compound & space group & case & functional & remark & result \\
\hline
YAl$_{2}$GaN$_{4}$ & Cmmm & at the lattice parameters of ScAl$_{2}$GaN$_{4}$ & DD-r2SCANH & - & calculated band gap 3.56 eV \\
CrRh$_{3}$ & Pm$\bar{3}$m & -2% (001) biaxial strain & DFT-PBEsol & - & density of states within about 0.2 eV of the Fermi level 0.885 states/eV per atom; mean Fermi velocity 5.014 10⁵ m/s; spin polarisation near the Fermi level 38.71 %; largest spin moment on one atom 1.593 μB; magnetocrystalline anisotropy (positive for an easy axis) 0.005 meV/atom; magnetocrystalline anisotropy per volume (positive for an easy axis) 0.059 MJ/m³ \\
Al$_{2}$CO & R$\bar{3}$m & - & DFT (r2SCAN) & - & calculated smallest direct gap 1.221 eV \\
RbMgAs & P4/nmm & - & PBEsol+D3(BJ) & - & hole mass (harmonic mean over directions) 0.574 m_e; shear modulus (Hill average) 17.88 GPa; Young's modulus (Hill average) 45.50 GPa; elastic constant C11 75.12 GPa; elastic constant C12 11.27 GPa \\
Si$_{3}$As$_{4}$ & P$\bar{4}$3m & -4.5% [111] uniaxial strain & BLYP & - & energy relative to the unstrained cell 15.17 meV/atom; uniaxial stress, positive in tension -4.469 GPa \\
CsKNaYCl$_{6}$ & F$\bar{4}$3m & - & TPSS & - & mean electron mass 1.55 m_e \\
C$_{5}$H$_{6}$N$_{2}$O$_{4}$ & P$\bar{1}$ & +3% (010) biaxial strain & HSE06+D3 & - & calculated smallest direct gap 5.003 eV \\
InSb & C2/m & - & DFT (r2SCAN) & - & shortest distance from In to another atom 3.231 Å \\
Cd$_{3}$PdGa$_{3}$Sn$_{2}$ & P$\bar{6}$2m & at the lattice parameters of Mg$_{3}$PdGa$_{3}$Sn$_{2}$ & mBEEF & doubtful & density of states within about 0.2 eV of the Fermi level 0.424 states/eV per atom \\
VSn4S4Se6 & P3m1 & - & DFT (LDA) & doubtful: it includes the strain energy of another functional's geometry & energy of formation -0.42 eV/atom \\
thiourea (CH$_{4}$N$_{2}$S) & Pnma & P = 6 GPa & HSE06+D3 & - & calculated smallest direct gap 4.213 eV \\
PdPtSi$_{2}$ & P4mm & -1% [100] uniaxial strain & SOGGA & - & volume 13.9 Å³/atom \\